Simulation summary

compound & method & remark & base-10 logarithm of the high-pressure-limit probability of reaction per collision at 100 °C & base-10 logarithm of the high-pressure-limit probability of reaction per collision at 200 °C & base-10 logarithm of the high-pressure-limit probability of reaction per collision at 300 °C & base-10 logarithm of the high-pressure-limit probability of reaction per collision at 400 °C \\
\hline
the gas-phase protolysis MoO2F2 + CH3CH(CH3)OH → MoO2(CH3CH(CH3)O)F + HF & transition-state theory with Eckart tunneling on ωB97M-V//ωB97X-D3(BJ) & this method missed its lab check on rates & -6.3 & -6.3 & -6.3 & -6.3 \\